{"compound": "NbAg₂", "space_group": "Immm", "method": "HISS", "volume per atom [A^3/atom]": 17.1}
{"compound": "Al3N2As", "space_group": "I-4m2", "method": "DFT (PBEsol)", "incompressibility [GPa]": 135}